Calculated properties

1. C$_{2}$NbSi (space group R3m, #160): PET-OMat-S (machine-learned potential) formation energy 0.13 eV/atom
2. half-Heusler CoSbTi (space group F$\bar{4}$3m, #216), -2% (111) biaxial strain: revPBE volume 16.9 Å3/atom
3. ClTl (space group Fm$\bar{3}$m, #225), +1.5% shear, axes [110] and [001]: PET-MAD-S 1.6 (machine-learned potential) strain-induced change in total energy 0.057 meV/atom, tangential stress 0.032 GPa
4. AgF$_{9}$Fe$_{2}$Sn (space group C2/c, #15): r2SCAN highest spin magnetic moment among all atomic sites 4.250 Bohr magnetons